DFT results

crystal & space group & case & functional & remark & result \\
\hline
Pd$_2$Si & #189 & unsupported (0001) film with a thickness of 0.55 nm, made, 3-atomic-layer slab, Pd/Si termination on both sides, each cut 1.75 Å above the adjacent Pd/Si layer & DFT-r2SCAN & - & density of states at the Fermi level 0.761 states/(eV atom) \\
clean Cu(100) single-crystal surface & - & ordered monolayer of the thiol C6H6S (R-SH → RS* + ½ H2, R = phenyl), molecular coverage 3.94 nm⁻², 2 per periodic cell & optB88-vdW on rev-vdW-DF2 geometries & not checked against measurements; without the metal adatoms that real thiolates bind & monolayer formation energy per molecule from the uncoated substrate and the vapor (negative values favorable) -1.85 eV \\
aqueous Si-O scission with HCl as the etching species (Si(OSiH$_3$)$_2$(OH)-OSiH$_3$ cluster for SiO$_2$) & - & 1 M pre-complexed etchant, +3 explicit H2O, direct reaction, no adduct formed & ωB97M-V/SMD//B3LYP-D4 & this method missed its lab check & Gibbs free energy barrier at 25 °C (largest rise from the reactants or any preceding minimum) 87.1 kJ mol⁻¹; log10 k (Eyring, per bond, k in s⁻¹, 25 °C, 1 M preassociated etchant) -2.5 \\
Al(CH3)2Cp adsorbed on Al/Rh-terminated RhAl(110) & - & - & optB88-vdW//rev-vdW-DF2 & the same calculation in rev-vdW-DF2 missed its lab check & formation energy (against Al(CH3)2Cp(g)) -2.16 eV; formation energy w.r.t. Al(s) + CH$_4$(g) + H$_2$(g) 4.68 eV \\
O-site N dopant in amorphous InGaZnO (In/Ga/Zn = 1/2/1) & - & O site coordinated by one Zn (1.99 Å), two In (2.16, 2.23 Å) and one Ga (2.18 Å) in the pristine host, Fermi level at CBM, relative to ½N$_2$ and ½O$_2$ & HISS & a learned potential made the glass; not checked against measurements, and a related check on crystals missed; one site in one model & formation energy of the defect in the +1 charge state 7.40 eV; formation energy of the defect in the -1 charge state 3.78 eV \\
decomposition of surface-bound CHCHC to surface-bound CCHC and H on Rh(111) with 4.0 coadsorbed N atoms per nm² & - & A = 1.01 nm² & harmonic transition-state theory on optB88-vdW//rev-vdW-DF2 & the same calculation in rev-vdW-DF2 missed its lab check on clean surfaces' barriers; the layer rearranges into a higher form than its reference, and a lower one may exist & log10 of the rate constant of the forward reaction in s⁻¹ at 200 °C 4.0; log10 of the rate constant of the forward reaction in s⁻¹ at 300 °C 5.6; log10 of the rate constant of the forward reaction in s⁻¹ at 400 °C 6.7; 300 °C reverse rate constant per site at unit coverages, log10(k/s⁻¹) 10.0 \\
SiO2 on Si(001) under 1.5% biaxial compression & - & model's 10 Si atoms bonded to two O and two Si in the Si in a stack & PBEsol on HSE06 geometries & atoms' shifts narrowly missed their lab check; one small model of the interface; the frozen core made Si's shifts 12% too large in test molecules & site-averaged Si 2p XPS binding energy shift from the mean peak position inside the Si (initial-state approximation) 0.97 eV; minimum Si 2p binding-energy shift in the initial-state approximation, referenced to the mean line inside the silicon 0.54 eV; maximum initial-state Si 2p CLS with respect to the Si-interior average 1.21 eV \\
Sc:ZrO$_2$ in the antipolar Pbca phase, 6.25 cation% Sc, with compensating V_O on 1.56% of O sites & - & coherent with the (111) plane of the polar phase at +3% biaxial strain, in its own most stable orientation, one SQS supercell (Zr$_{30}$Sc$_2$O$_{63}$) & DFT (LDA) & not checked against measurements; the polar phase is strongly distorted & film energy relative to the polar orthorhombic phase (Pca2_1) film 4.0 meV per formula unit \\
gas-phase ligand-exchange reaction IrH(CO)$_4$ + Al(CH$_3$)$_3$ → Ir(CH$_3$)(CO)$_4$ + AlH(CH$_3$)$_2$ & - & - & ωB97M-V//ωB97X-D3(BJ) & not checked against measurements & Δ$_r$H(298 K) 77.1 kJ mol⁻¹; reaction free energy ΔG at 100 °C and 1 bar 77.3 kJ mol⁻¹; reaction free energy ΔG at 200 °C and 1 bar 77.1 kJ mol⁻¹; reaction free energy ΔG at 300 °C and 1 bar 76.9 kJ mol⁻¹; reaction free energy ΔG at 400 °C and 1 bar 76.6 kJ mol⁻¹ \\
wurtzite GaN alloyed with Be and Zr at 16.7% and 16.7% of the cation sites, respectively & - & cell and ions relaxed to zero stress, one Ga$_{32}$Be$_8$Zr$_8$N$_{48}$ SQS cell, single ferroelectric domain & r²SCAN+rVV10 & - & clamped-ion piezoelectric constant e33 -0.87 C/m2; e33, ionic part 2.85 C/m2; clamped-ion elastic modulus C33 421 GPa \\
AlN(0001) with 3/4 ML NH$_2$ and 1/4 ML NH$_3$ on the top-layer Al atoms & - & tricarbonyl(2,3-dimethylbutadiene)ruthenium adsorbed, supercell area of 1.00 nm² & r²SCAN+rVV10 & the polar slab has an unscreened field & shift in the slab cell's dipole moment caused by adsorption (positive end towards vacuum counted as positive) -0.03 e Å; vibrational zero-point term in the adsorption energy 0.02 eV; adsorption entropy from harmonic vibrational frequencies at 250 °C and 1 bar -192 J/(mol K) \\
short-circuited Re(0001)/ZrO$_2$(001)/Re(0001) capacitor with a polar Pca2_1 film & - & 8 cation planes thick, hcp Re strained to fit the film, abrupt single-domain model, polarization counted from cubic fluorite, at the interface that the polarization points away from & r²SCAN+rVV10 & not checked against measurements; the electrode is strained by up to 6.0% & areal density of O(film)–Re(electrode) contacts 22.5 per nm²; minimum distance between O in the film and Re in the electrode 2.07 Å; interatomic distance averaged over O(film)···Re(electrode) contacts 2.15 Å; areal density of Zr(film)–Re(electrode) contacts 30.0 per nm²; minimum distance between Zr in the film and Re in the electrode 3.00 Å; interatomic distance averaged over Zr(film)···Re(electrode) contacts 3.36 Å \\
beta-Si3N4 & P63/m & Mg on Si's site next to interstitial H, charge 0, Cs symmetry, atom: the defect's H, with 1 N and 1 Mg as neighbours & DFT-r2SCAN & - & on-site IFC along the stiffest principal axis (rest of the lattice fixed) 37.9 eV/Å²; on-site force constant along the intermediate principal axis (all other atoms fixed) 4.24 eV/Å²; smallest eigenvalue of the on-site force-constant matrix with all other atoms held fixed 3.98 eV/Å²; decrease in harmonic zero-point energy on replacing hydrogen with deuterium 94 meV \\
*TaI$_4$ → *TaI$_3$ + *I on TaSi$_2$(10$\bar{1}$2) (Si-terminated) & - & - & rev-vdW-DF2 & this method puts whole depositions too far uphill; the surface itself rearranges & surface reaction energy ΔE, each adsorbate in its own cell -0.52 eV \\
initially bare Ni(110), after adsorbing 11.8 H per nm² & - & 0.68 nm² cell & r²SCAN+rVV10 & from a provisional projection; its electronic state is in doubt & pre-modification mean ICOHP of the Ni-Ni back bonds that survive, at surface Ni that becomes bonded to 1 added H -1.05 eV; mean ICOHP per intact Ni–Ni back bond in the modified surface, surface Ni carrying 1 added H -0.98 eV \\
amorphous InGaZnO4 & - & O atom (bonded to 2 In and 1 Ga; 3.96 Å from the defect) at interstitial H (charge +1; as a hydroxyl; nearest metals Ga at 2.4 Å, Ga at 2.6 Å, In at 2.7 Å, In at 2.8 Å and In at 2.8 Å) & LAK on r²SCAN geometries & such values missed their lab check; a learned potential made the glass & C_Q (e²qQ/h) of ¹⁷O 5.36 MHz \\